We ran DFT-r2SCAN on a near-interface V_C at SiO2/4H-SiC(11-20) (0.7 Å into the 4H-SiC from interface 1, at a site bonded to 4 Si) (remark: one site in one model; includes a wider rearrangement of the stack; the same calculation in HSE06 missed its lab check) and found that its -1/-2 CTL referenced to the 4H-SiC VBM is 2.57 eV.